Simulation summary

ωB97M-V//ωB97X-D3(BJ) run on gaseous ScF3, name: scandium trifluoride finished: adiabatic ionization energy = 12.98 eV
harmonic transition-state theory on r2SCAN+rVV10//rev-vdW-DF2 run on reaction Ru(Cp)* → Ru(cyclo[CCHCHCHCH])* + H* on Ru(0001) (remark: the same calculation in rev-vdW-DF2 missed its lab check on barriers) finished: log10 of the forward rate constant in s⁻¹ (200 °C) = 3.0, log10 of the forward rate constant in s⁻¹ (300 °C) = 4.5, log10 of the forward rate constant in s⁻¹ (400 °C) = 5.6, log10 of the backward rate constant in s⁻¹ (300 °C, per site at unit coverages) = 2.1
B3LYP-D4/C-PCM run on wet-chemical oxidation of the Ge-Si bond in native-oxide-capped SiGe (Ge(OSiH3)2(SiH3)-SiH3 cluster) by aqueous PAA (peracetic acid), 3 further explicit waters, etchant at 1 mol/L, multistep oxidation (remark: this method missed its lab check; ωB97M-V's barriers for Ge and SiGe are far above those from measured etch rates) finished: Gibbs energy rise at 25 °C (between the two points that set ωB97M-V's barrier) = 72.5 kJ/mol
transition-state theory on rev-vdW-DF2//r2SCAN+rVV10 (no better than guessing on published processes) run on bare W(110) versus amorphous SiO2 with 4.1 OH per nm², initial uptake of tricarbonyl(trimethylenemethane)ruthenium after the inhibitor 3-hexyne (100 Pa; a layer with a one-molecule gap in each cell wherever it stays), precursor at 10 Pa (remark: this method missed its lab check on sticking probabilities; first steps on ideal surfaces, not a film's selectivity; one patch of a glass that a learned potential made; the reference surface relaxed to a lower form; the slab has a lower form; this approach missed its lab check on selectivity; uptake on W(110) is rough) finished: log10 of the uptake rate on W(110) over that on SiO2 (150 °C) = 3.8
TASK on r2SCAN geometries run on Cd-substituted InP (F-43m, 3.12% Cd occupancy on the In site, 6.1×10²⁰ cm⁻³), periodic array of neutral dopants, at the undoped r2SCAN+rVV10 lattice, no spin-orbit coupling (remark: not checked against measurements) finished: Fermi level below the valence band edge (undoped host with as many holes in jellium) = 0.182 eV
r²SCAN run on InGaZnO4 in the amorphous state, In atom (bonded to 5 O; 2.94 Å from the defect) at interstitial H (charge +1; as a hydroxyl; nearest metals Zn at 2.2 Å, Zn at 2.4 Å, Zn at 2.7 Å, In at 2.7 Å and In at 2.9 Å) (remark: not checked against measurements; a learned potential made the glass; without the cell's charged background, about 0.2 eV higher per unit of positive charge; with the core hole its sign may differ) finished: initial-state In 1s binding-energy shift (relative to its element's mean in the defect-free film) = -0.04 eV, initial-state In 1s binding-energy shift (relative to the same atom without the defect) = 0.00 eV
HSE06 on r2SCAN geometries run on amorphous In-Ga-Zn oxide (In:Ga:Zn = 1:1:2), O atom (bonded to 3 In and 1 Zn; to 2 In and 1 Zn without the defect; 3.44 Å from the defect) at interstitial H (charge +1; as a hydroxyl; nearest metals Zn at 2.6 Å, In at 2.6 Å, In at 2.8 Å, Zn at 2.8 Å and Ga at 3.0 Å) (remark: such values missed their lab check; a learned potential made the glass) finished: quadrupole coupling C_Q of ¹⁷O = 2.20 MHz
rev-vdW-DF2 run on Al(CH3CH(CH2)CH3)3Cl adsorbed on Al-terminated θ-CuAl2(001) finished: net Bader charge on the adsorbate = -0.98 e, work function change on adsorption (one adsorbate per 1.83 nm²) = 0.22 eV, highest harmonic wavenumber of the adsorbate = 3003 cm-1
binary-encounter-Bethe (BEB) theory on Hartree-Fock orbitals with an ωB97M-V threshold run on gaseous GaH(OH)2, name: hydridodihydroxogallium (remark: not checked against measurements) finished: total electron-impact ionization cross section at 100 eV = 6.61 Å², total electron-impact ionization cross section at 200 eV = 5.76 Å², total electron-impact ionization cross section at 500 eV = 3.75 Å², total electron-impact ionization cross section at 1000 eV = 2.41 Å²
LAK run on B2 RuGa, r2SCAN structure finished: ballistic conductance per area (across the (001) plane) = 1.22 ×10¹⁵ S/m², ballistic conductance per area (across the (110) plane) = 1.29 ×10¹⁵ S/m², ballistic conductance per area (across the (111) plane) = 1.30 ×10¹⁵ S/m²
RPBE//rev-vdW-DF2 run on SiHCH2CHCH2 dissociation into CH2CHCH2 and SiH on the Si-terminated (011) surface of MnP-type RhSi (lattice axes b < a < c) (remark: not checked against measurements) finished: reaction energy (each species adsorbed separately) = 0.07 eV
r2SCAN + transition-state theory run on interstitial H in amorphous Ga-Zn oxide (Ga:Zn = 1:2), 156-atom sample no. 1 (remark: a learned potential made the glass; the activation energy is too high, to judge by measurements) finished: activation energy of the defect's diffusivity (charge +1, 100 to 400 °C) = 1.14 eV, log10 of the diffusivity's Arrhenius prefactor in cm²/s (charge +1, 100 to 400 °C) = -2.2